First-principles data

According to r2SCAN, Sc₂PtGe in Fm-3m has a formation energy of -0.98 eV/atom.